DFT results

crystal  symmetry  case  functional  result
AuCrO4  P-1  temperature: 300, grain: 20  Boltzmann equation in PET-OMat, on a structure that the potential relaxed and DFT didn't  mean width of the phonons, as a share of their frequency, at 300 K by the Boltzmann equation in a learned potential 2.61 %; share of the lattice thermal conductivity that is tunnelling between modes at 300 K by the Boltzmann equation in a learned potential 3.40 %; share of the heat-carrying phonons' scattering that is by four-phonon collisions at 300 K by the Boltzmann equation in a learned potential 7.4 %; free path beyond which half of the heat is carried at 300 K by the Boltzmann equation in a learned potential 50.9 nm
In5SnSb3Te  P1  temperature: 300, grain: 20  Boltzmann equation in PET-MAD, on a structure that the potential relaxed and DFT didn't  mean width of the phonons, as a share of their frequency, at 300 K by the Boltzmann equation in a learned potential 1.19 %; share of the lattice thermal conductivity that is tunnelling between modes at 300 K by the Boltzmann equation in a learned potential 1.53 %; share of the heat-carrying phonons' scattering that is by four-phonon collisions at 300 K by the Boltzmann equation in a learned potential 12.2 %; free path beyond which half of the heat is carried at 300 K by the Boltzmann equation in a learned potential 166.4 nm
manganese(II,III) oxide  I4_1/amd  temperature: 300  Boltzmann equation in PET-OMat, on a structure that the potential relaxed and DFT didn't  mean width of the phonons, as a share of their frequency, at 300 K by the Boltzmann equation in a learned potential 1.54 %; share of the lattice thermal conductivity that is tunnelling between modes at 300 K by the Boltzmann equation in a learned potential 4.69 %; share of the heat-carrying phonons' scattering that is by four-phonon collisions at 300 K by the Boltzmann equation in a learned potential 4.8 %; free path beyond which half of the heat is carried at 300 K by the Boltzmann equation in a learned potential 48.0 nm
CaV3O8 (calcium vanadium oxide)  P2_1/m  temperature: 300, grain: 50  Boltzmann equation in PET-OMat, on a structure that the potential relaxed and DFT didn't  mean width of the phonons, as a share of their frequency, at 300 K by the Boltzmann equation in a learned potential 4.09 %; share of the lattice thermal conductivity that is tunnelling between modes at 300 K by the Boltzmann equation in a learned potential 21.87 %; share of the heat-carrying phonons' scattering that is by four-phonon collisions at 300 K by the Boltzmann equation in a learned potential 10.9 %; free path beyond which half of the heat is carried at 300 K by the Boltzmann equation in a learned potential 5.8 nm
Ca2VCl6 (calcium vanadium chloride)  C2/m  temperature: 300  Boltzmann equation in PET-OMat, on a structure that the potential relaxed and DFT didn't  mean width of the phonons, as a share of their frequency, at 300 K by the Boltzmann equation in a learned potential 2.70 %; share of the lattice thermal conductivity that is tunnelling between modes at 300 K by the Boltzmann equation in a learned potential 4.00 %; share of the heat-carrying phonons' scattering that is by four-phonon collisions at 300 K by the Boltzmann equation in a learned potential 14.0 %; free path beyond which half of the heat is carried at 300 K by the Boltzmann equation in a learned potential 18.7 nm
Sr7Pb3N2 (strontium lead nitride)  Cmmm  temperature: 300  Boltzmann equation in PET-MAD, on a structure that the potential relaxed and DFT didn't  mean width of the phonons, as a share of their frequency, at 300 K by the Boltzmann equation in a learned potential 3.49 %; share of the lattice thermal conductivity that is tunnelling between modes at 300 K by the Boltzmann equation in a learned potential 12.91 %; share of the heat-carrying phonons' scattering that is by four-phonon collisions at 300 K by the Boltzmann equation in a learned potential 8.4 %; free path beyond which half of the heat is carried at 300 K by the Boltzmann equation in a learned potential 4.6 nm
Y2GaSe  Cmcm  temperature: 300, grain: 20  Boltzmann equation in PET-MAD, on a structure that the potential relaxed and DFT didn't  mean width of the phonons, as a share of their frequency, at 300 K by the Boltzmann equation in a learned potential 0.70 %; share of the lattice thermal conductivity that is tunnelling between modes at 300 K by the Boltzmann equation in a learned potential 2.26 %; share of the heat-carrying phonons' scattering that is by four-phonon collisions at 300 K by the Boltzmann equation in a learned potential 17.0 %; free path beyond which half of the heat is carried at 300 K by the Boltzmann equation in a learned potential 22.7 nm
V8O  P42/mnm  temperature: 300  Boltzmann equation in PET-MAD, on a structure that the potential relaxed and DFT didn't  mean width of the phonons, as a share of their frequency, at 300 K by the Boltzmann equation in a learned potential 0.68 %; share of the lattice thermal conductivity that is tunnelling between modes at 300 K by the Boltzmann equation in a learned potential 1.51 %; share of the heat-carrying phonons' scattering that is by four-phonon collisions at 300 K by the Boltzmann equation in a learned potential 6.0 %; free path beyond which half of the heat is carried at 300 K by the Boltzmann equation in a learned potential 40.2 nm
ZrTiInN (zirconium titanium indium nitride)  P-3m1  temperature: 300  Boltzmann equation in PET-OMat, on a structure that the potential relaxed and DFT didn't  mean width of the phonons, as a share of their frequency, at 300 K by the Boltzmann equation in a learned potential 0.67 %; share of the lattice thermal conductivity that is tunnelling between modes at 300 K by the Boltzmann equation in a learned potential 0.63 %; share of the heat-carrying phonons' scattering that is by four-phonon collisions at 300 K by the Boltzmann equation in a learned potential 6.5 %; free path beyond which half of the heat is carried at 300 K by the Boltzmann equation in a learned potential 29.7 nm
Zr3PdC  Cmcm  temperature: 300  Boltzmann equation in PET-MAD, on a structure that the potential relaxed and DFT didn't  mean width of the phonons, as a share of their frequency, at 300 K by the Boltzmann equation in a learned potential 0.83 %; share of the lattice thermal conductivity that is tunnelling between modes at 300 K by the Boltzmann equation in a learned potential 1.85 %; share of the heat-carrying phonons' scattering that is by four-phonon collisions at 300 K by the Boltzmann equation in a learned potential 5.6 %; free path beyond which half of the heat is carried at 300 K by the Boltzmann equation in a learned potential 22.7 nm
PbLa2Te4 (lead lanthanum telluride)  I-42d  temperature: 300  Boltzmann equation in PET-MAD, on a structure that the potential relaxed and DFT didn't  mean width of the phonons, as a share of their frequency, at 300 K by the Boltzmann equation in a learned potential 10.55 %
CoPt3O6 (cobalt platinum oxide)  Cmmm  temperature: 300  Boltzmann equation in PET-OMat, on a structure that the potential relaxed and DFT didn't  mean width of the phonons, as a share of their frequency, at 300 K by the Boltzmann equation in a learned potential 0.72 %; share of the lattice thermal conductivity that is tunnelling between modes at 300 K by the Boltzmann equation in a learned potential 0.52 %; share of the heat-carrying phonons' scattering that is by four-phonon collisions at 300 K by the Boltzmann equation in a learned potential 6.4 %; free path beyond which half of the heat is carried at 300 K by the Boltzmann equation in a learned potential 111.2 nm
La5B2N6  C2/m  temperature: 300  Boltzmann equation in PET-MAD, on a structure that the potential relaxed and DFT didn't  mean width of the phonons, as a share of their frequency, at 300 K by the Boltzmann equation in a learned potential 2.22 %; share of the lattice thermal conductivity that is tunnelling between modes at 300 K by the Boltzmann equation in a learned potential 5.45 %; share of the heat-carrying phonons' scattering that is by four-phonon collisions at 300 K by the Boltzmann equation in a learned potential 7.5 %; free path beyond which half of the heat is carried at 300 K by the Boltzmann equation in a learned potential 44.0 nm
copper(II) chromate  P-1  temperature: 300, grain: 20  Boltzmann equation in PET-OMat, on a structure that the potential relaxed and DFT didn't  mean width of the phonons, as a share of their frequency, at 300 K by the Boltzmann equation in a learned potential 4.10 %; share of the lattice thermal conductivity that is tunnelling between modes at 300 K by the Boltzmann equation in a learned potential 10.64 %; share of the heat-carrying phonons' scattering that is by four-phonon collisions at 300 K by the Boltzmann equation in a learned potential 19.6 %; free path beyond which half of the heat is carried at 300 K by the Boltzmann equation in a learned potential 16.4 nm
Mg4VO5 (magnesium vanadium oxide)  R-3m  temperature: 300  Boltzmann equation in PET-OMat, on a structure that the potential relaxed and DFT didn't  mean width of the phonons, as a share of their frequency, at 300 K by the Boltzmann equation in a learned potential 0.97 %; share of the lattice thermal conductivity that is tunnelling between modes at 300 K by the Boltzmann equation in a learned potential 3.34 %; share of the heat-carrying phonons' scattering that is by four-phonon collisions at 300 K by the Boltzmann equation in a learned potential 10.7 %; free path beyond which half of the heat is carried at 300 K by the Boltzmann equation in a learned potential 16.9 nm
YCu3Cr4O12  Im-3  temperature: 300  Boltzmann equation in PET-OMat, on a structure that the potential relaxed and DFT didn't  mean width of the phonons, as a share of their frequency, at 300 K by the Boltzmann equation in a learned potential 2.30 %; share of the lattice thermal conductivity that is tunnelling between modes at 300 K by the Boltzmann equation in a learned potential 10.15 %; share of the heat-carrying phonons' scattering that is by four-phonon collisions at 300 K by the Boltzmann equation in a learned potential 7.7 %; free path beyond which half of the heat is carried at 300 K by the Boltzmann equation in a learned potential 39.5 nm